Calculated properties

[optB88-vdW//rev-vdW-DF2] the reaction cyclo[CH2CH2CH2CH2CHCH]* → cyclo[CH2CH2CH2CHCHCH]* + H* on Mo(111) (remark: the same calculation in rev-vdW-DF2 missed its lab check): barrier height from the adsorbed reactant to the transition state = 0.31 eV, TS energy vs. gas-phase reactant = -1.21 eV
[RPBE//rev-vdW-DF2] loss of one H atom from adsorbed CH₂NH to the Ru(0001) surface, leaving CH₂N* and H*: barrier height from the adsorbed reactant to the transition state = 0.79 eV, TS energy vs. gas-phase reactant = -0.26 eV
[optB88-vdW//rev-vdW-DF2] SiI₂N(CH₃)₂(ads) → N(CH₃)₂(ads) + SiI₂(ads) on C49-TiSi₂(021) (Si termination, a < c < b) (remark: the same calculation in rev-vdW-DF2 missed its lab check; the saddle has no imaginary mode on a rigid slab; further bonds break past the saddle): barrier height from the adsorbed reactant to the transition state = 0.33 eV
[optB88-vdW//rev-vdW-DF2] (CH₃)₂NNH₂(a) → N(CH₃)₂(a) + NH₂(a) on nitrogen-precovered rhodium (111) at 6.0 N nm⁻², 1.01 nm² surface supercell (remark: the same calculation in rev-vdW-DF2 missed its lab check on clean surfaces' barriers; the layer has a lower arrangement that the search missed; the layer rearranges into a higher form than its reference, and a lower one may exist): barrier height from the adsorbed reactant to the transition state = 0.71 eV, reverse activation energy relative to the separately adsorbed products = 1.05 eV, ΔETS relative to the clean surface (gas-phase reference for both) = 0.30 eV
[RPBE//rev-vdW-DF2] HF(ads) → F(ads) + H(ads) on Ir(211) with 14.6 F atoms per nm² preadsorbed, 1.09 nm² surface supercell (remark: an adsorbed state may be short-lived; the layer has a lower arrangement that the search missed; the layer rearranges into a higher form than its reference, and a lower one may exist; only an estimate, as no saddle converged): barrier height from the adsorbed reactant to the transition state = 2.10 eV
[RPBE//rev-vdW-DF2] elementary step *Ti(NH)Br₃ → *Ti(HBr)NBr₂ on the N/Ti-terminated (100) surface of TiN (remark: the top lies below the separated reactants or products): barrier height from the adsorbed reactant to the transition state = 2.16 eV
[optB88-vdW//rev-vdW-DF2] scission of surface-bound CCCCC into surface-bound CCCC and a carbon adatom on the Si termination of NiSi₂(111) (remark: the same calculation in rev-vdW-DF2 missed its lab check; the surface itself rearranges): barrier height from the adsorbed reactant to the transition state = 1.75 eV